{"compound": "VMo₃", "space_group": "Immm", "system": "(010) face, 4.4 Å film", "method": "PET-MAD-S 1.6 (machine-learned potential)", "surface formation energy [J m-2]": 2.86}
{"compound": "Ca₂C₂At", "space_group": "C2/c", "system": "(010) face, 4.2 Å film", "method": "HSE", "remark": "doubtful: it includes the strain energy of another functional's geometry", "surface formation energy [J m-2]": 0.50}
{"compound": "CaY8", "space_group": "I4/mmm", "system": "(110) surface, 7.5 Å film", "method": "HSE", "remark": "doubtful: it includes the strain energy of another functional's geometry", "surface formation energy [J m-2]": 1.03}
{"compound": "MgAg₂TeSe₄", "space_group": "Imma", "system": "(110) face, 13.9 Å film", "method": "r²SCAN", "remark": "doubtful: it includes the strain energy of another functional's geometry", "surface formation energy [J m-2]": 0.28}
{"compound": "L12 Pt₃In", "space_group": "Pm-3m", "system": "(111) face, 4.6 Å film", "method": "r²SCAN", "surface formation energy [J m-2]": 1.49}
{"compound": "YTiIr₂Al", "space_group": "I-4m2", "system": "(100) face, 6.0 Å film", "method": "r2SCAN+SOC", "surface formation energy [J m-2]": 1.75}
{"compound": "ordered Ga₀.₅Al₀.₅As", "space_group": "P-3m1", "system": "(11-20) face, 5.6 Å film", "method": "SCAN+rVV10", "remark": "doubtful: it includes the strain energy of another functional's geometry", "surface formation energy [J m-2]": 0.74}
{"compound": "ZrNi₂Si₂", "space_group": "P4/nmm", "system": "(100) face, 3.8 Å film", "method": "PET-OMat-S (machine-learned potential)", "surface formation energy [J m-2]": 1.82}